Calculated properties

Calculations on HgZn3S2Te2 (space group P3m1) (-0.5% biaxial strain in the (0001) plane) with Stillinger-Weber (force field) yield a ΔE vs. the undeformed cell of 0.655 meV per atom and an average in-plane stress (tensile positive) of -0.824 GPa.
Calculations on a sheet of VSnSe4 (+1% uniaxial strain in its plane, at right angles to a shortest lattice vector) with PBEsol yield a work function φ of 5.4 eV.
With r²SCAN, we obtain for In₃NaP₄Sr (space group P4̄3m, No. 215) ((001) in-plane biaxial strain of +3%, no out-of-plane cell relaxation) a computed Eg^dir of 0.334 eV.
Calculations on Cs₃O₄Rb₅ (space group R3m, No. 160) with HSE06+D3(BJ) yield a computed Eg^dir of 1.544 eV.
Calculations on a nanosheet of Bi₂MnS₄ with revTPSS yield a magnetic moment of 0.7 μB per atom.
With LAK, we obtain for Pt₂Si₂VZr (space group Pmn2₁, No. 31) (non-spin-polarized) an electronic density of states near the Fermi level (within about 0.4 eV) of 0.541 states/eV per atom.
Calculations on Ni₂PdPt (space group I4̄m2, No. 119) with EAM (force field) yield an elastic modulus C44 of 79.98 GPa, a VRH Poisson's ratio of 0.380, a longitudinal wave speed cL in a polycrystal of 4.479 km s⁻¹, a transverse elastic wave velocity in the polycrystal of 1.970 km s⁻¹ and a Debye temperature ΘD from the average sound velocity of 283.2 K.
With PBE, we obtain for InRbTe₂ (space group I4/mcm, No. 140) a lowest optical phonon frequency at Γ (imaginary shown as negative) of 44.02 cm-1.